First-principles data

Task: estimate the r2SCAN result for a neutral Ag vacancy (Vac_Ag) in V₂AgO₆ (vanadium silver oxide) (P1̄, No. 2) (supercell of 36 atoms).
Answer: net spin moment of the cell 1 μB and largest spin moment on one atom 0.231 μB